Calculated properties

We ran PET-OMat-S (machine-learned potential) on AlIn₅N₃P₃ (space group P3m1) and found that its elastic constant C44 is 30.64 GPa, its Poisson's ratio (Hill average) is 0.303, its Vickers hardness (empirical estimate) is 5.595 GPa, its longitudinal speed of sound in a polycrystal is 5.073 km/s, its transverse speed of sound in a polycrystal is 2.697 km/s and its elastic Debye temperature is 330.6 K. We ran PBEsol on Hg₇Se₅Te₂ (space group R3m) and found that its elastic constant C44 is 12.06 GPa, its Poisson's ratio (Hill average) is 0.369, its longitudinal speed of sound in a polycrystal is 2.880 km/s, its transverse speed of sound in a polycrystal is 1.314 km/s and its elastic Debye temperature is 141.2 K. When GaMgPt₂ (space group I4/mmm) is calculated with PET-OMat-S (machine-learned potential), the elastic constant C44 is 65.36 GPa, the Poisson's ratio (Hill average) is 0.335, the longitudinal speed of sound in a polycrystal is 4.132 km/s, the transverse speed of sound in a polycrystal is 2.060 km/s and the elastic Debye temperature is 276.7 K. When AgBa₂P (space group R3m) is calculated with PET-MAD-S 1.6+D3(BJ) (machine-learned potential), the elastic constant C44 is 16.15 GPa, the Poisson's ratio (Hill average) is 0.297, the longitudinal speed of sound in a polycrystal is 3.147 km/s, the transverse speed of sound in a polycrystal is 1.690 km/s and the elastic Debye temperature is 168.2 K. When Ge₃Si₅Ti₂W₂ (space group P4mm) is calculated with SevenNet-l3i5 (machine-learned potential), the elastic constant C44 is 85.00 GPa, the Poisson's ratio (Hill average) is 0.333, the longitudinal speed of sound in a polycrystal is 5.765 km/s, the transverse speed of sound in a polycrystal is 2.885 km/s and the elastic Debye temperature is 395.2 K. When SSe₃Tl₂Y₂ (space group P3m1) is calculated with PET-OMAD-S (machine-learned potential), the elastic constant C44 is 22.45 GPa, the Poisson's ratio (Hill average) is 0.281, the longitudinal speed of sound in a polycrystal is 3.354 km/s, the transverse speed of sound in a polycrystal is 1.851 km/s and the elastic Debye temperature is 204.6 K. We ran PET-OMat-S (machine-learned potential) on Au₄In₂La₅Y (space group I4mm) and found that its elastic constant C44 is 18.20 GPa, its Poisson's ratio (Hill average) is 0.351, its longitudinal speed of sound in a polycrystal is 3.099 km/s, its transverse speed of sound in a polycrystal is 1.484 km/s and its elastic Debye temperature is 164.2 K. When BCdMg₂N₃ (space group P6₃/mmc) is calculated with SevenNet-0 (machine-learned potential), the elastic constant C44 is 20.85 GPa, the Poisson's ratio (Hill average) is 0.357, the longitudinal speed of sound in a polycrystal is 5.855 km/s, the transverse speed of sound in a polycrystal is 2.760 km/s and the elastic Debye temperature is 383.6 K. When Ga₅In₃S₃Se₅ (space group P3m1) is calculated with MACE-MPA-0+D3(BJ) (machine-learned potential), the elastic constant C44 is 12.67 GPa and the Poisson's ratio (Hill average) is 0.250. When BaF₆V₂ (space group P3̄1m) is calculated with PBEsol (remark: not the ground state), the elastic constant C44 is 27.27 GPa, the largest spin moment on one atom is 2.365 μB, the Poisson's ratio (Hill average) is 0.386, the longitudinal speed of sound in a polycrystal is 4.617 km/s, the transverse speed of sound in a polycrystal is 1.988 km/s and the elastic Debye temperature is 266.1 K. We ran MACE-MPA-0 (machine-learned potential) on C₂N₃Ti₂W₃ (space group P6̄m2) and found that its elastic constant C44 is 48.36 GPa, its Poisson's ratio (Hill average) is 0.354, its longitudinal speed of sound in a polycrystal is 6.108 km/s, its transverse speed of sound in a polycrystal is 2.901 km/s and its elastic Debye temperature is 450.5 K. When MoSbTi₂ (space group P4/mmm) is calculated with MACE-MPA-0 (machine-learned potential), the elastic constant C44 is 32.42 GPa, the Poisson's ratio (Hill average) is 0.334, the longitudinal speed of sound in a polycrystal is 5.002 km/s, the transverse speed of sound in a polycrystal is 2.499 km/s and the elastic Debye temperature is 324.0 K. When AlN₂Ta₄Zn (space group P6̄m2) is calculated with PET-OMat-S (machine-learned potential), the elastic constant C44 is 113.8 GPa, the Poisson's ratio (Hill average) is 0.327, the longitudinal speed of sound in a polycrystal is 4.663 km/s, the transverse speed of sound in a polycrystal is 2.364 km/s and the elastic Debye temperature is 327.1 K. When Cu₂Pt₃Sr (space group P6/mmm) is calculated with PBEsol, the elastic constant C44 is 64.55 GPa, the Drude plasma energy (mean over directions) is 3.844 eV, the Drude plasma energy (in the basal plane) is 3.764 eV, the Drude plasma energy (along c) is 3.999 eV, the resistivity times mean free path, ρλ (mean over directions) is 16.97 10⁻¹⁶ Ω m² and the resistivity times mean free path, ρλ (in the basal plane) is 16.91 10⁻¹⁶ Ω m². When B₆NP₅ (space group P3m1) is calculated with PET-MAD-S 1.6 (machine-learned potential), the elastic constant C44 is 146.4 GPa, the Poisson's ratio (Hill average) is 0.194, the Vickers hardness (empirical estimate) is 21.30 GPa, the longitudinal speed of sound in a polycrystal is 11.13 km/s, the transverse speed of sound in a polycrystal is 6.857 km/s and the elastic Debye temperature is 1020 K. We ran PBEsol on Cu₂MgSc (space group Fm3̄m) and found that its elastic constant C44 is 56.16 GPa, its Poisson's ratio (Hill average) is 0.301, its longitudinal speed of sound in a polycrystal is 5.259 km/s, its transverse speed of sound in a polycrystal is 2.803 km/s and its elastic Debye temperature is 372.2 K.